Simulation summary

r2SCAN+rVV10 predicts that the reaction Ca-O + HF → Ca-F + H-O of one molecule with one Ca-O bond in a-CaMgSi<sub>2</sub>O<sub>6</sub> (at one 2.36 Å bond picked as typical, with the attacked Ca bonded to 6 O, and the leaving O to 1 Si, 1 Mg and 1 Ca at angles of 104° and 129° to the bond, with the molecule beside it, before it reacts) (remark: a learned potential made the glass; other bonds change too) has a net atomic charge on the attacked Ca (Bader) of 1.66 e, an AIM charge on the departing oxygen atom of -1.61 e, a Bader effective charge of the F atom originating from the molecule of -0.82 e and a Bader charge on the transferred H atom of 0.71 e.